First-principles data

At the r2SCAN+rVV10 level, a 3-atom Re cluster on the bare MgO(100) surface (most stable 3D or vertical isomer) shows a shortest Re-Re internuclear distance in the cluster of 2.27 angstrom, a shortest adsorbate–O(surface) distance of 2.06 angstrom, a Q_Bader of the cluster of -0.30 e, a ms of the cluster (Hirshfeld, net) of 0.7 Bohr magnetons and an energy to detach the cluster from the support with its shape held frozen (positive if bound) of 3.73 eV.